{"compound": "Sr2Ni2In5Sn", "space_group": "C2", "method": "HSE06", "remark": "doubtful", "alloy formation enthalpy from the I4mm parent compounds SrNiSn3 and SrNiIn3 [meV per atom]": -14.79}